ethyl mercaptan adsorbed on a bare TaC(100) surface, coverage 0.78 per nm², intact by vdW-DF2 → shortest bond length between an S atom of the adsorbate and an Ta atom of the surface 2.81 Å